Computed values

| crystal | space group | system | method | remark | wavenumber of the lowest-lying optical phonon at the Brillouin zone centre (negative if imaginary) [cm-1] |
|---|---|---|---|---|---|
| CaLiLuIn | F-43m | - | HSE06 hybrid DFT | - | 99.28 |
| Cu5SbTe2 | I4/mmm, No. 139 | cell parameters taken from Ni5SbTe2 | rVV10 | - | 55.10 |
| GaBiO4 | Cmmm | - | r2SCAN meta-GGA | doubtful: two programs disagree under PBEsol | 96.30 |
| cyclohexasulfur (sulfur) | - | 1 GPa | rVV10 | - | 108.7 |